Computed values

* Mn₂FeNi in P4/mmm: DFT-r2SCAN magnetic moment 0.48 μ_B/atom
* Na₂NiInF₇ in Pnma: r2SCAN+U magnetic moment 0.00 μ_B/atom [measured: Na2NiInF7 (Imma): saturation moment per atom 0.00245 μB (spontaneous moment, extrapolated to 0 K, magnetisation)]